First-principles data

breakdown of MoO(CH3)F3 already adsorbed on molybdenum (110) into MoOF3* and CH3* | rev-vdW-DF2 (remark: this method puts whole depositions too far uphill) | reaction energy for separately adsorbed reactants and products: -0.71 eV
reaction Ru(dmpd)2* → Ru(dmpd)* + dmpd* on Ru(10-15), dmpd: 2,4-dimethylpentadienyl | optB88-vdW//rev-vdW-DF2 (remark: this method puts whole depositions too far uphill) | reaction energy for separately adsorbed reactants and products: -2.47 eV